| Formula | Space group | System | Theory | Remark | Result | experiment |
|---|---|---|---|---|---|---|
| Mg3MnO4 | Cmmm | - | LDA | - | calculated widest gap near the Fermi level 1.220 eV; calculated gap between filled and empty levels 1.220 eV | - |
| Cd3Zn3Se2Te4 | Pm | - | r²SCAN | - | calculated widest gap near the Fermi level 1.209 eV; calculated gap between filled and empty levels 1.209 eV | - |
| Ba2HgS3 | Pnma | - | RS-DDH | - | calculated widest gap near the Fermi level 2.613 eV; calculated gap between filled and empty levels 2.613 eV | - |
| CaWO4 | I41/a | Zr substituting for Ca, 12.5% Zr | HSE06 | - | calculated widest gap near the Fermi level 3.684 eV; calculated gap between filled and empty levels 1.402 eV; net spin moment of the cell 2 μB; largest spin moment on one atom 0.425 μB | - |
| Ge3Si5 | I-42m | - | MS-PBEl | - | calculated widest gap near the Fermi level 0.836 eV; calculated gap between filled and empty levels 0.836 eV | - |
| stannite-type copper cadmium tin sulphide | - | Bi-on-Cu substitution (BiCu), 1 of 8 replaced | LDA | - | calculated widest gap near the Fermi level 0.207 eV; calculated gap between filled and empty levels 0.207 eV | undoped Cu2CdSnS4 (I-42m): band gap 1.41 eV |
| GeSi4C4Sn | I-4 | - | HISS | - | calculated widest gap near the Fermi level 2.094 eV; calculated gap between filled and empty levels 2.094 eV | - |
| silicon(IV) oxide | C2/m | S-on-O substitution (SO) (site 2 of 8), 1 of 24 replaced | HSE06 | - | calculated widest gap near the Fermi level 5.901 eV; calculated gap between filled and empty levels 5.901 eV | undoped SiO2 (hexagonal, P3121): band gap 8.9 eV (direct) |
| scandium oxide bromide | - | neutral Br vacancy (VBr) in a sheet, 24 atoms/cell | BLYP | - | calculated widest gap near the Fermi level 2.810 eV; calculated gap between filled and empty levels 0.188 eV | - |
| CsClF2 | C2/m | neutral F vacancy (VF), 32 atoms/cell | PBE0 | doubtful | calculated widest gap near the Fermi level 4.128 eV | - |
| zinc orthosilicate-V | - | Co-on-Zn substitution (CoZn) (site 2 of 3), 1 of 8 replaced | DD-r2SCANH | - | calculated widest gap near the Fermi level 5.272 eV; calculated gap between filled and empty levels 5.272 eV; net spin moment of the cell 3 μB; largest spin moment on one atom 2.769 μB | undoped Zn2SiO4 (willemite, R-3): band gap 5.4 eV |
| K3NiO2 | P41212 | Ag-on-Ni substitution (AgNi), 1 of 4 replaced | r²SCAN | - | calculated widest gap near the Fermi level 0.795 eV; calculated gap between filled and empty levels 0.795 eV | - |
| HfMnO4 | P2/c | F-on-O substitution (FO) (next to 2 Hf and 1 Mn), 1 of 16 replaced | r2SCANh | not the ground state | calculated widest gap near the Fermi level 1.914 eV; calculated gap between filled and empty levels 1.914 eV; net spin moment of the cell 13 μB; largest spin moment on one atom 3.720 μB | - |
| gallium monoarsenide | - | - | evGW0@r2SCAN | - | calculated widest gap near the Fermi level 1.480 eV; calculated gap between filled and empty levels 1.480 eV | band gap 1.5 eV (zincblende) |
| indium(II) sulfide | Pnnm | Ge-on-S substitution (GeS), 1 of 16 replaced | DD-PBE0 | - | calculated widest gap near the Fermi level 1.845 eV; calculated gap between filled and empty levels 1.845 eV | undoped InS (orthorhombic, Pnnm): band gap 1.9 eV |
| cadmium silicon diphosphide chalcopyrite | - | - | LDA | - | calculated widest gap near the Fermi level 1.247 eV; calculated gap between filled and empty levels 1.247 eV | band gap 2.2 eV |
| silicon(IV) selenide | P21/c | Cl-on-Se substitution (ClSe) (site 3 of 4), 1 of 32 replaced | HSE06+D3 | doubtful: the cell isn't fully relaxed | calculated widest gap near the Fermi level 1.703 eV; calculated gap between filled and empty levels 1.703 eV; net spin moment of the cell 1 μB; largest spin moment on one atom 0.246 μB | undoped SiSe2 (phase not stated): band gap 2.4 eV |
| NaLi2LaBi2 | C2/m | Mg-on-Na substitution (MgNa), 1 of 4 replaced | HSE06 | - | calculated widest gap near the Fermi level 0.227 eV; calculated gap between filled and empty levels 0.000 eV | - |
| InAlPAs | P-4m2 | neutral Al-on-P antisite, 32-atom cell | rev-vdW-DF2 | - | calculated widest gap near the Fermi level 0.233 eV; calculated gap between filled and empty levels 0.000 eV | - |
| germanium monophosphide | - | neutral P vacancy (VP) in a sheet, 48 atoms/cell | HSE06 | doubtful: a missing or small moment may come from starting with too little spin, or none | calculated widest gap near the Fermi level 0.965 eV; calculated gap between filled and empty levels 0.000 eV | - |
| spinel Sc2MnS4 | - | neutral Sc vacancy (VSc), 28 atoms/cell | B1WC | not the ground state | calculated widest gap near the Fermi level 1.078 eV; calculated gap between filled and empty levels 0.000 eV; net spin moment of the cell 17 μB; largest spin moment on one atom 4.339 μB | - |
| HgZn2Se2Te | P3m1 | neutral Te vacancy, 24-atom cell | HSE06 | - | calculated widest gap near the Fermi level 1.628 eV; calculated gap between filled and empty levels 1.628 eV | - |
| Ag2PtF6 | R-3 | Zn-on-Ag substitution (ZnAg), 1 of 8 replaced | WC | - | calculated widest gap near the Fermi level 1.363 eV; calculated gap between filled and empty levels 0.000 eV | - |
| actinium oxybromide | P4/nmm | neutral O vacancy (VO), 24 atoms/cell | GGA-PBEsol | - | calculated widest gap near the Fermi level 3.039 eV; calculated gap between filled and empty levels 0.832 eV | - |
| In4AlP3Sb2 | I-4m2 | - | SCAN+rVV10 | - | calculated widest gap near the Fermi level 0.429 eV; calculated gap between filled and empty levels 0.429 eV | - |
| Cu2InAlO4 | Pmma | Pb substituting for Cu (site 1 of 2), 1 in 8 | AM05+U | doubtful | calculated widest gap near the Fermi level 1.039 eV | - |
| LaAuS2 | R-3m | Cd-on-Au substitution (CdAu), 1 of 7 replaced | N12-SX | - | calculated widest gap near the Fermi level 1.840 eV; calculated gap between filled and empty levels 0.541 eV; net spin moment of the cell 1 μB; largest spin moment on one atom 0.228 μB | - |
| gallium monophosphide | - | Pt-on-Ga substitution (PtGa), 1 of 27 replaced | GGA-PBEsol | doubtful | calculated widest gap near the Fermi level 0.794 eV | undoped GaP (cubic, F-43m): band gap 2.26 eV (300 K) |
| Zn4STe3 | P3m1 | Au-on-Zn substitution (AuZn) (site 4 of 4), 1 of 16 replaced | DD-r2SCANH | doubtful | calculated widest gap near the Fermi level 0.869 eV; net spin moment of the cell 0.000 μB; largest spin moment on one atom 0.000 μB | - |
| BaIrPdO6 | P312 | - | r2SCAN0 | - | calculated widest gap near the Fermi level 2.656 eV; calculated gap between filled and empty levels 2.656 eV; largest spin moment on one atom 1.390 μB | - |
| KCdBiCl6 | P312 | neutral Cl interstitial (Cl_i), 27 atoms/cell | HSE06 | - | calculated widest gap near the Fermi level 2.460 eV; calculated gap between filled and empty levels 2.390 eV; net spin moment of the cell 1 μB; largest spin moment on one atom 0.489 μB | - |
| Mg2CdZnS4 | I-42m | Ag-on-Cd substitution (AgCd), 1 of 5 replaced | r²SCAN | - | calculated widest gap near the Fermi level 2.397 eV; calculated gap between filled and empty levels 0.131 eV | - |